DFT results

Compound & Space group & Case & lab value & Method & Result \\
\hline
hexagonal lanthana & #164 & - & band gap 5.4 eV & r²SCANh+D4 & calculated band-gap energy 5.08 eV \\
orthorhombic Ga₃In₂N₂As₃ & #44 & uniaxially strained by +1% along [100] & - & PET-MAD-S 1.6 (machine-learned potential) & volume per atom 19.6 Å^3/atom \\